{"compound": "beta-gallium(III) oxide", "space_group": "C2/m, #12", "system": "substitutional Ca on the Ga site (Ca_{Ga}) (4-fold site), sublattice concentration 1/12", "method": "MS1", "remark": "doubtful: it includes the strain energy of another functional's geometry", "ΔE_sub [eV]": 1.08}
{"compound": "Li2MgRuO4", "space_group": "P2/m", "system": "neutral Ru vacancy, 32-atom cell", "method": "HSE06", "calculated width of the largest electronic gap close to EF [eV]": 0.852, "calculated HOMO-LUMO gap [eV]": 0.148, "net magnetic moment of the simulation cell (spin only) [Bohr magnetons]": 8, "maximum site-projected spin moment [Bohr magnetons]": 1.885}
{"compound": "Pd7Te", "space_group": "Fm-3m", "method": "WC", "DOS within ~0.4 eV of EF [states/eV per atom]": 1.226}
{"compound": "Mn3Ni (0001)", "space_group": "P6_3/mmc, #194", "system": "film thickness 7.8 Å", "method": "LDA", "DOS within ~0.2 eV of EF [states/eV per atom]": 0.932}
{"compound": "Hf4AuGeN2 (11-20)", "space_group": "P-6m2, #187", "system": "film thickness 8.0 Å", "method": "r²SCAN+SOC", "workfunction [eV]": 3.57}
{"compound": "ScIn2N3 (11-20)", "space_group": "P3m1, #156", "system": "film thickness 3.5 Å", "method": "TASK", "ionisation energy [eV]": 4.28}
{"compound": "HfTiSi", "space_group": "P31m", "system": "neutral Hf vacancy, 27-atom cell, from the pure elements", "method": "HSE06", "remark": "doubtful: it includes the strain energy of another functional's geometry", "formation energy E_f [eV]": 4.87}
{"compound": "cadmium titanium oxide (CdTiO3)", "space_group": "Pmc2_1, #26", "system": "neutral Ti vacancy (V_{Ti}), simulation box of 40 atoms", "method": "r²SCAN", "average outward relaxation of the first-neighbor shell around the defect [Å]": 0.155, "largest displacement of a host atom [Å]": 0.400}